First-principles data

Within PBE+D3(BJ), WMoS2Te2 (P-6m2) is found to have a formation enthalpy of -0.5 eV per atom.